DFT results

We ran DFT (r2SCAN) on SrMnGa2Ge (P4/nmm) and found that its volume per atom is 20.7 Å3/atom.
When GeP$_2$H$_2$ (No. 43) is calculated with DFT (r2SCAN), the volume per atom is 17.2 Å3/atom.